First-principles data

The band of the rock of CH3 bonded to Si (mixed with the antisymmetric Si-C stretch of CH3 bonded to Si; the 3rd highest in wavenumber of 3 such; 2 modes per cell) at the reacting site after the step SiMe3(NMe2) → SiMe3* + NMe2* on bare low-quartz SiO2(0001) closed by Si-O-Si bridges (cell area 1.4 nm²) was studied in PBEsol (remark: such values missed their lab check in r2SCAN+rVV10; the product may have lower forms), where its harmonic wavenumber (intensity-weighted mean) equals 666 cm-1.